r2SCAN+rVV10 run on NaPrTe2 (Fd-3m), (211) surface, ending in half a plane of NaPrTe2 over NaPrTe2, from the bulk band edges (remark: 4f levels left out) finished: ionization potential = 5.0 eV
r2SCAN with HSE06 band edges run on MgCuAs (P4/nmm), antisite magnesium on the copper sublattice (MgCu), growth conditions most conducive to defect formation (remark: further charges may be stable) finished: formation energy with the Fermi level at midgap = 1.23 eV
r2SCAN with HSE06 band edges run on antifluorite Na2S (Fm-3m), Br on S's site finished: (+/0) level relative to the valence band maximum = 3.42 eV, (+/0) level's depth below the conduction band minimum = 0.11 eV
hybrid DFT (HSE06) run on KNbS2 (P63/mmc), interstitial H (remark: further charges may be stable) finished: (+/-) level relative to the valence band maximum = 0.90 eV, (+/-) level's depth below the conduction band minimum = 0.39 eV
r2SCAN with HSE06 band edges run on hexagonal delafossite CuScO₂, oxygen vacancy (VO), growth conditions most conducive to defect formation (remark: further charges may be stable) finished: formation energy in the +2 charge state with the Fermi level at the valence band maximum = 2.19 eV, formation energy in the +1 charge state with the Fermi level at the valence band maximum = 2.89 eV, formation energy in the 0 charge state with the Fermi level at the valence band maximum = 4.04 eV
DFT (r2SCAN) run on Zr₄Co₃Rh (Pm), (100) facet, top layer Zr, then Co and, on the other side, top layer Zr, then Rh finished: average surface energy of the two slab faces = 1.84 J/m^2, average tensile surface stress (τ_11 + τ_22)/2 = 2.4 N/m
r2SCAN+rVV10 run on ordered WSe₁.₅S₀.₅ (P6̄m2) finished: mean atomic volume = 20 Å3/atom
r2SCAN+rVV10 with HSE06 band edges run on In7AlAs8 (F-43m), Ce on In's site, site 4a at 0 0 0 finished: (+/0) level relative to the valence band maximum = 0.17 eV, (+/0) level's depth below the conduction band minimum = 0.52 eV